orthorhombic RhNi3 in Pmmn by r²SCAN → lowest q = 0 optical phonon frequency ν_opt (minus sign if imaginary) 122.0 cm⁻¹
cubic HfTiBr6 in Fm-3m by SevenNet-l3i5 (machine-learned potential) (remark: not the ground state) → lowest q = 0 optical phonon frequency ν_opt (minus sign if imaginary) -28.80 cm⁻¹
orthorhombic Ti6W5Ru in Immm by PET-OMat-S (machine-learned potential) → lowest q = 0 optical phonon frequency ν_opt (minus sign if imaginary) 73.89 cm⁻¹
trigonal YZn2O6 in P-31m by PET-OMat-S (machine-learned potential) (remark: doubtful: it relaxed to a cell whose proportions differ from the given one's by over 8%) → lowest q = 0 optical phonon frequency ν_opt (minus sign if imaginary) 59.32 cm⁻¹
ScCsSe2 in R-3m by PET-OMat-S (machine-learned potential) → lowest q = 0 optical phonon frequency ν_opt (minus sign if imaginary) 57.12 cm⁻¹
orthorhombic Sr3Cu2O5 in Cmmm by SevenNet-l3i5 (machine-learned potential) → lowest q = 0 optical phonon frequency ν_opt (minus sign if imaginary) -35.72 cm⁻¹
tetragonal ZrRh8 in I4/mmm by PET-OMat-S (machine-learned potential) → lowest q = 0 optical phonon frequency ν_opt (minus sign if imaginary) 111.7 cm⁻¹
tetragonal Mn2AlIn in P4/mmm by PET-OMat-S (machine-learned potential) → lowest q = 0 optical phonon frequency ν_opt (minus sign if imaginary) -56.60 cm⁻¹
tetragonal CrPd2Rh in P4/mmm by PET-OMat-S (machine-learned potential) → lowest q = 0 optical phonon frequency ν_opt (minus sign if imaginary) 142.5 cm⁻¹
monoclinic MnFe4Ni3 in C2 by PET-OMat-S (machine-learned potential) → lowest q = 0 optical phonon frequency ν_opt (minus sign if imaginary) 135.2 cm⁻¹
rhombohedral Pb7S5Se2 in R-3m by SevenNet-l3i5 (machine-learned potential) → lowest q = 0 optical phonon frequency ν_opt (minus sign if imaginary) 16.58 cm⁻¹
MgPtSi in Pnma by MACE-MPA-0 (machine-learned potential) → lowest q = 0 optical phonon frequency ν_opt (minus sign if imaginary) 25.90 cm⁻¹
tetragonal Sc2Rh4GaAl in P4/mmm by MACE-MPA-0 (machine-learned potential) → lowest q = 0 optical phonon frequency ν_opt (minus sign if imaginary) 125.5 cm⁻¹
rhombohedral Cd2Be5S7 in R3m by PET-OMat-S (machine-learned potential) → lowest q = 0 optical phonon frequency ν_opt (minus sign if imaginary) 35.98 cm⁻¹
CaLiP in P63/mmc by DFT-LDA → lowest q = 0 optical phonon frequency ν_opt (minus sign if imaginary) 83.03 cm⁻¹
tetragonal UIrGa5 in P4/mmm, +1% [100] uniaxial strain by r²SCAN → lowest q = 0 optical phonon frequency ν_opt (minus sign if imaginary) 98.60 cm⁻¹
trigonal FeCo9Ni2 in P3m1 by GGA-PBEsol → lowest q = 0 optical phonon frequency ν_opt (minus sign if imaginary) 39.52 cm⁻¹
Cd2HgSe2Te in Cm by Stillinger-Weber (force field) → lowest q = 0 optical phonon frequency ν_opt (minus sign if imaginary) 63.22 cm⁻¹
Mn2CoSi in I4/mmm by SevenNet-l3i5 (machine-learned potential) → lowest q = 0 optical phonon frequency ν_opt (minus sign if imaginary) 158.3 cm⁻¹
rhombohedral Y5N in R-3m by PET-OMAD-S (machine-learned potential) → lowest q = 0 optical phonon frequency ν_opt (minus sign if imaginary) 35.55 cm⁻¹
tetragonal Sr2Pd4ZnPb3 in P-4m2 by GGA-PBEsol → lowest q = 0 optical phonon frequency ν_opt (minus sign if imaginary) -32.61 cm⁻¹
NaAlSTe in I212121 by PET-OMat-S (machine-learned potential) → lowest q = 0 optical phonon frequency ν_opt (minus sign if imaginary) 67.24 cm⁻¹
orthorhombic CdZnSnO4 in Pmma by GGA-PBEsol → lowest q = 0 optical phonon frequency ν_opt (minus sign if imaginary) 43.65 cm⁻¹
C10H12N4O5Se in P1 by rVV10 → lowest q = 0 optical phonon frequency ν_opt (minus sign if imaginary) 64.91 cm⁻¹